Calculated properties

ScNi in Pm-3m, No. 221, -3% biaxial strain in the (001) plane by LDA => mean carrier speed at the Fermi energy 6.079 10⁵ m/s, mean in-plane stress (negative in compression) -6.341 GPa
NiW in P4/mmm, No. 123, -3.6% biaxial strain in the (001) plane by PBE => mean carrier speed at the Fermi energy 3.946 10⁵ m/s, E_strained − E_unstrained 40.67 meV atom⁻¹, mean in-plane stress (negative in compression) -13.79 GPa
MgLi in P4/mmm, No. 123, on the lattice of LiBi by PW91 (remark: doubtful) => mean carrier speed at the Fermi energy 9.309 10⁵ m/s
InBBi2 in R3m, No. 160 by r2SCAN => mean carrier speed at the Fermi energy 6.691 10⁵ m/s
L12 Pt3Ti by r2SCAN => mean carrier speed at the Fermi energy 2.971 10⁵ m/s
L11 NiCu in R-3m by r2SCAN => mean carrier speed at the Fermi energy 3.723 10⁵ m/s
zinc metal (Zn) in Fmmm, No. 69 by PBEsol (remark: doubtful) => mean carrier speed at the Fermi energy 15.39 10⁵ m/s
epsilon-titanium dihydride in I4/mmm, No. 139 by r2SCAN (remark: doubtful) => mean carrier speed at the Fermi energy 2.673 10⁵ m/s